Calculated properties

Crystal	Space group	System	Theory	Remark	Highest potential energy of any trajectory frame, referenced to the ideal crystal [eV]
SiC	F-43m	recoiling C atom, bonded to 4 Si, 184-atom cell at 0 K, kicked along [-0.08 -1 -0.75], 33° from pointing at a bonded neighbour, on a line that passes 0.5 Å from the C atom 3.0 Å ahead, one trajectory after a recoil of 29.7 eV	RPBE on r2SCAN geometries	not checked against measurements	22.50
Si	Fd-3m	Si PKA, 4-fold coordinated by Si, 144 atoms in the cell, 0 K, knock-on direction ≈3° from [311] and 32° from an outward bond vector, Si atom 2.0 Å ahead and 1.2 Å off that line, one run with recoil energy 11.9 eV	r2SCAN	not checked against measurements	10.73